Calculated properties

| compound | space group | case | theory | remark | surface energy γ [J/m2] |
|---|---|---|---|---|---|
| HCoO2 | R-3m | (10-10) surface, 4.1 Å film | TM | doubtful: it includes the strain energy of another functional's geometry | 2.18 |
| Sc₅C | R3̄m | (112̄0) surface plane, t_film = 4.9 Å | DFT-PBEsol | - | 1.59 |
| PtRh₄Ta₅ | P4/mmm | (1 0 1) surface plane, t_film = 11.2 Å | AM05 | doubtful: it includes the strain energy of another functional's geometry | 3.06 |
| GaCa₂Sr | P4/mmm | (1 1 0) surface plane, t_film = 10.6 Å | DFT-PBEsol | - | 0.51 |
| Al₄CoIr₂ | R3̄m | (0001) surface plane, t_film = 13.3 Å | DFT-PBEsol | - | 1.63 |
| CsCl-type YAl | - | (1 1 0) surface plane, t_film = 7.6 Å | SevenNet-l3i5 (machine-learned potential) | - | 0.86 |
| Zn₄AgAu₂ | R3̄m | (0001) surface plane, t_film = 20.7 Å | DFT-PBEsol | - | 0.95 |
| InLaOSe₂ | Aem2 | (1 1 0) surface plane, t_film = 7.9 Å | PET-OMAD-S+D3(BJ) (machine-learned potential) | - | 0.80 |